At the RPBE//rev-vdW-DF2 level, the reaction Ru(tmm)* → Ru(CH2C(CH)CH2)* + H* on Ru(0001) (tmm: trimethylenemethane) (remark: this method puts whole depositions too far uphill) shows a reaction energy relative to isolated adsorbed species, without coadsorbate interactions of -0.40 eV.
At the RPBE//rev-vdW-DF2 level, the reaction Ni(CH2CHCH2)(Cp)* + H* → Ni(Cp)* + CH3CHCH2* on Ni/Si-terminated NiSi(111) (remark: this method puts whole depositions too far uphill) shows a reaction energy relative to isolated adsorbed species, without coadsorbate interactions of -2.01 eV.
At the rev-vdW-DF2 level, the reaction Ti(N(CH3)2)(Cp)* → Ti(N(CH3)2)* + (Cp)* on Al-terminated γ-TiAl(110) (remark: this method puts whole depositions too far uphill) shows a reaction energy relative to isolated adsorbed species, without coadsorbate interactions of 1.64 eV.
According to optB88-vdW//rev-vdW-DF2, breakdown of CNH2 already adsorbed on molybdenum (321) into NH2* and adsorbed C (remark: not checked against measurements) has a reaction energy relative to isolated adsorbed species, without coadsorbate interactions of -1.13 eV.